First-principles data

formula & space group & system & functional & calculated lowest direct bandgap [eV] \\
\hline
TlAuI6 & C2/m & (100) surface, 21.6 Å film & r²SCAN & 0.931 \\